Simulation summary

Q: What does optB88-vdW give for sulfur substituting for selenium in SbSeI in Pnma, #62 (on 1 of 8 sublattice sites) (remark: doubtful: it includes the strain energy of another functional's geometry)?
A: The ΔE_sub is -0.24 eV.

Q: What does DFT (LDA) give for As substituting for Te in ZnTe in F-43m (1 in 16) (remark: doubtful: it includes the strain energy of another functional's geometry)?
A: The ΔE_sub is 1.05 eV.

Task: estimate the PBE+D3(BJ) result for bismuth substituting for tellurium (3-fold site) in Te6O11Br2 in Cmcm, #63 (on 1 of 12 sublattice sites).
Answer: ΔE_sub 0.32 eV

Task: estimate the DFT-PBE result for tungsten substituting for titanium in C49 TiSi2 (on 1 of 10 sublattice sites) (remark: doubtful: it includes the strain energy of another functional's geometry).
Answer: ΔE_sub 1.97 eV